DFT results

HoWO4Cl (001) (C2/m) by r²SCAN (remark: 4f levels left out) → ionization potential (IP) 8.8 eV